Computed values

* Sr3B2S6 [C2/c], S vacancy, site 8f at 0.07 0.2 0.93: DD-RSH-CAM transition level above valence band (+2/+1) 2.24 eV, transition level below conduction band (+2/+1) 1.99 eV, transition level above valence band (+1/0) 2.56 eV, transition level below conduction band (+1/0) 1.66 eV, transition level above valence band (0/-1) 3.84 eV, transition level below conduction band (0/-1) 0.39 eV
* Ba3Ge2N2 [P21/m], (001) surface, ending in Ba over N: r²SCAN+rVV10 work function 1.5 eV